First-principles data

When AlSiTe (#166) is calculated with LDA+SOC, the E_form is -0.21 eV atom⁻¹.
When Au7Cd3 (C2/m) is calculated with vdW-DF (remark: doubtful: it includes the strain energy of another functional's geometry), the E_form is -0.08 eV atom⁻¹.
We ran PET-OMat-S (machine-learned potential) on Cu2Rh2Al7 (#12) and found that its E_form is -0.49 eV atom⁻¹.
We ran r2SCAN on Co3Ni8 (#12) and found that its E_form is -0.01 eV atom⁻¹.
When Sn3S4Se2 (#156) is calculated with MACE-MPA-0+D3(BJ) (machine-learned potential), the E_form is -0.50 eV atom⁻¹.
We ran rev-vdW-DF2 on AlInB8P6Sb4 (Pm) and found that its E_form is 0.10 eV atom⁻¹.
We ran PBEsol on LaRhGeO (#129) and found that its E_form is -1.97 eV atom⁻¹.
When Y3Pt2Ni (P21/m) is calculated with HSE06 (remark: doubtful: it includes the strain energy of another functional's geometry), the E_form is -1.08 eV atom⁻¹.
We ran r2SCAN+D3(BJ)-ATM on tetragonal Na3SbS4 (P-421c) and found that its E_form is -1.01 eV atom⁻¹.
When ordered Hf0.75Ti0.25Bi (#59) is calculated with SCAN+rVV10 (remark: doubtful: it includes the strain energy of another functional's geometry), the E_form is -0.23 eV atom⁻¹.
We ran PBEsol on NbWO5 (#15) and found that its E_form is -2.35 eV atom⁻¹.
When Ba2Bi2O2Te3 (#12) is calculated with HSE06 (remark: doubtful: it includes the strain energy of another functional's geometry), the E_form is -1.46 eV atom⁻¹.
When ZrMnIn3 (#10) is calculated with AM05 (remark: not the ground state; doubtful: it includes the strain energy of another functional's geometry), the E_form is 0.00 eV atom⁻¹.
When In4Au8Bi3Sb (#42) is calculated with PBEsol, the E_form is -0.13 eV atom⁻¹.
We ran LDA on Cu8GaGe2 (#71) (remark: doubtful: it includes the strain energy of another functional's geometry) and found that its E_form is 0.05 eV atom⁻¹.
When SrMgZnAuGa2 (#12) is calculated with PBEsol, the E_form is -0.46 eV atom⁻¹.
We ran HSE06 on La4MnOSe6 (#186) (remark: doubtful: it includes the strain energy of another functional's geometry) and found that its E_form is -2.30 eV atom⁻¹.
We ran optB88-vdW on Ta6InSn (#200) and found that its E_form is 0.09 eV atom⁻¹.
When Ag4Zn2Ga5 (C2/m) is calculated with r2SCAN, the E_form is 0.05 eV atom⁻¹.
We ran PBEsol on NiPd7Cu4Sn4 (#215) and found that its E_form is -0.38 eV atom⁻¹.
We ran HSE06+D3(BJ) on a sheet of CuZnBi (Cmcm) (1 layer) (remark: doubtful: it includes the strain energy of another functional's geometry) and found that its E_form is 0.14 eV atom⁻¹.
When Ca2Rh2SiGeN2 (#11) is calculated with vdW-DF2 (remark: doubtful: it includes the strain energy of another functional's geometry), the E_form is -0.86 eV atom⁻¹.
When Ag5Cu (P-3m1) is calculated with SevenNet-0 (machine-learned potential), the E_form is 0.05 eV atom⁻¹.
When CuNiCo6Al4 (#139) is calculated with optB86b-vdW (remark: doubtful: it includes the strain energy of another functional's geometry), the E_form is -0.31 eV atom⁻¹.
When Mo2CoNiSi2 (#160) is calculated with LDA (remark: doubtful: it includes the strain energy of another functional's geometry), the E_form is -0.09 eV atom⁻¹.
When ZrUS2Se2 (Pmn21) is calculated with HSE06 (remark: doubtful: it includes the strain energy of another functional's geometry), the E_form is -1.68 eV atom⁻¹.
We ran r2SCAN on Zr2VN2 (#12) and found that its E_form is -1.53 eV atom⁻¹.
When Mn3CoSe4 (#215) is calculated with MACE-MPA-0 (machine-learned potential) (remark: not the ground state), the E_form is -0.35 eV atom⁻¹.
We ran r2SCAN+D3(BJ) on a sheet of PdZrWSe6 (Cm) (1 layer) and found that its E_form is -0.62 eV atom⁻¹.
When MgPb2S2Se (#164) is calculated with PBEsol, the E_form is -0.80 eV atom⁻¹.
We ran r2SCAN on Li3BiO4 (#217) and found that its E_form is -1.64 eV atom⁻¹.
When LiRaFeF6 (#149) is calculated with HSE06, the E_form is -3.23 eV atom⁻¹.